Computed values

According to PET-MAD-S 1.6 (machine-learned potential), trigonal Ag3LaAs2 in #164 has an E_f of -0.6 eV per atom.
According to MACE-MPA-0 (machine-learned potential), CaFeIrGe2 in I-4m2 (+0.75% biaxial strain in the (100) plane) has an E_strained − E_unstrained of 1.071 meV atom⁻¹ and an average of the two in-plane principal stresses (tension taken as positive) of 1.290 GPa.
According to DFT-r2SCAN, rhombohedral InGaAl5Sb7 in #160 has a bulk elastic modulus of 53 GPa.
At the PET-OMat-S (machine-learned potential) level, cubic PuCo3C in #221 shows a minimum optical phonon frequency ω_min at the Γ point (imaginary modes negative) of 68.17 cm-1.